Calculated properties

[DFT (PBEsol)] Cs2MoOBr5 (I4mm), on the lattice of Cs2MoOCl5: frequency of the lowest Γ-point optical mode (negative values denote imaginary frequencies) = 10.29 cm⁻¹
[SevenNet-0 (machine-learned potential)] PtZrF₆ (R3̄) (remark: doubtful: it relaxed to a cell whose proportions differ from the given one's by over 8%): frequency of the lowest Γ-point optical mode (negative values denote imaginary frequencies) = 58.10 cm⁻¹
[PET-MAD-S 1.6 (machine-learned potential)] TaVMoRu (P4mm), +1.5% biaxial strain parallel to (100): frequency of the lowest Γ-point optical mode (negative values denote imaginary frequencies) = 120.7 cm⁻¹
[PET-OMat-S (machine-learned potential)] Ta₄SiCN₂ (Pmm2): frequency of the lowest Γ-point optical mode (negative values denote imaginary frequencies) = 74.82 cm⁻¹
[DFT (r2SCAN)] Sr₂CdBi₂ (Cmc2₁): frequency of the lowest Γ-point optical mode (negative values denote imaginary frequencies) = 41.59 cm⁻¹
[DFT (PBEsol)] Sr₃Al₂As₄ (C2/c), under an applied pressure of 0.5 GPa: frequency of the lowest Γ-point optical mode (negative values denote imaginary frequencies) = 55.05 cm⁻¹
[SevenNet-0 (machine-learned potential)] magnetite (Fe₃O₄), under uniaxial strain of -1.5% in the [001] direction: frequency of the lowest Γ-point optical mode (negative values denote imaginary frequencies) = -427.1 cm⁻¹
[r2SCAN+D3(BJ)] Hf₂S₃Se (Pm), under biaxial strain of -2.25% in the (100) plane, other dimensions fixed: frequency of the lowest Γ-point optical mode (negative values denote imaginary frequencies) = 62.49 cm⁻¹
[hybrid DFT (HSE06)] Ta₄Mo (R3̄m): frequency of the lowest Γ-point optical mode (negative values denote imaginary frequencies) = 121.6 cm⁻¹
[DFT-LDA] Ti2CoSi (F-43m): frequency of the lowest Γ-point optical mode (negative values denote imaginary frequencies) = 199.2 cm⁻¹
[DFT (r2SCAN)] NiSi₂ (Fm3̄m), +2.25% biaxial strain parallel to (110): frequency of the lowest Γ-point optical mode (negative values denote imaginary frequencies) = 281.7 cm⁻¹
[DFT (PBEsol)] Fr2Li3Cl5 (C2/m): frequency of the lowest Γ-point optical mode (negative values denote imaginary frequencies) = 31.99 cm⁻¹, average high-frequency dielectric constant = 2.816, long-wavelength index of refraction (isotropic average) = 1.678